{"formula": "cubic TiO2", "sg": "No. 225", "experiment": "TiO2 (phase not stated): formation enthalpy = -939.7 kJ/mol (298.15 K)", "xc": "DFT (LDA)", "formation energy [eV per atom]": -3.21}
{"formula": "ordered NiSe0.5Te0.5", "sg": "No. 115", "xc": "DFT (PBE)", "electronic density of states near the Fermi level (within about 0.4 eV) [states/eV per atom]": 0.956}
{"formula": "Ag3As (silver arsenide)", "sg": "No. 25", "case": "biaxially strained by -1% in the (001) plane", "xc": "SCAN", "electronic density of states near the Fermi level (within about 0.2 eV) [states/eV per atom]": 0.298, "⟨vF⟩ [10⁵ m/s]": 7.863}
{"formula": "LaYAl2O6 (lanthanum yttrium aluminum oxide)", "sg": "No. 155", "case": "+3.6% [11-20] uniaxial strain, lateral dimensions fixed", "xc": "r2SCAN+D3(BJ)", "isotropically averaged refractive index n(λ → ∞)": 2.036}
{"formula": "Cu6RuPdN2", "sg": "P4/mmm", "xc": "SevenNet-l3i5 (machine-learned potential)", "remark": "without LO-TO splitting", "highest Γ-point phonon frequency [cm^-1]": 631}
{"formula": "Mn3SeO6", "sg": "R3", "case": "on the lattice of Mn3TeO6", "xc": "DFT (PBEsol)", "magnetic moment per atom [μ_B/atom]": 0.70}
{"formula": "Ta2AlGe (tantalum aluminum germanide)", "sg": "No. 71", "xc": "PET-OMAD-S (machine-learned potential)", "mean atomic volume [Å³/atom]": 16.4}
{"formula": "ZrO2 (zirconium oxide)", "sg": "No. 137", "experiment": "Young's modulus = 205 GPa (298 K, partially stabilised with 3 mol% Y2O3); ZrO2 (monoclinic, P21/c): shear modulus = 96.3 GPa (polycrystal, 298 K)", "xc": "PET-MAD-S 1.6 (machine-learned potential)", "modulus of rigidity (Hill average) [GPa]": 68.74, "polycrystalline Young's modulus (Hill) [GPa]": 183.0, "elastic tensor component C11 [GPa]": 372.1, "elastic tensor component C12 [GPa]": 207.1, "elastic tensor component C13 [GPa]": 57.44, "elastic tensor component C33 [GPa]": 292.3}